DFT results

According to GGA-PBE, Ba2Te3 in I41md has a mean atomic volume of 39.8 Å³/atom.